formula & symmetry & system & theory & result & experimental value \\
\hline
LiSrSb & Pnma, #62 & - & r²SCAN+rVV10 & net magnetic moment 0.0 μB per atom & - \\
Cu₂GaAlTe₄ & I4̄, #82 & - & HSEsol & volume 27 Å³ per atom & - \\
CaCu5-type YCu5 & P6/mmm & - & DFT-r2SCAN & formation energy -0.2 eV per atom & - \\
Ba2HfZrN4 & P4/nmm & - & DFT-r2SCAN & shear modulus 44 GPa; Young's modulus 116 GPa & - \\
Ga3Al4Sb7 & Imm2 & (172) surface & DFT-r2SCAN & surface energy 0.6 J/m² & - \\
ZnSnP₂ & Cm, #8 & - & DD-RSH-CAM with spin-orbit coupling & computed band gap 1.4 eV & ZnSnP2 (chalcopyrite, I-42d): band gap 1.45 eV (300 K, direct, undoped) \\
ordered Mg₀.₇₅Cd₀.₂₅O & Cmmm, #65 & - & HSE06 with spin-orbit coupling where it matters, at 300 K & density-of-states mass of the electrons in HSE06 0.31 mₑ & - \\
marcasite LiO₂ & Pnnm, #58 & - & r²SCAN+rVV10 & shear modulus 41 GPa; Young's modulus 100 GPa & - \\